Simulation summary

crystal & space group & method & r2SCAN electronic dielectric constant \\
\hline
InCd$_2$AgS$_4$ & Cm & r2SCAN & 6.15 \\
TiSrN$_2$ & P4/nmm & r2SCAN & 7.26 \\
Ga$_2$Ge$_4$O$_{12}$ & P-1 & r2SCAN & 2.94 \\
AgZn2AlSe4 & I-4 & r2SCAN & 6.35 \\
Nb$_6$SrO$_{16}$ & Amm2 & r2SCAN & 5.73 \\
Bi$_2$Ba$_5$O$_2$ & P4/mmm & r2SCAN & 8.39 \\
ZrSc$_2$O$_5$ & Cmcm & r2SCAN & 3.97 \\
NaInW$_2$O$_8$ (sodium indium double tungstate) & P2/c & r2SCAN & 4.00 \\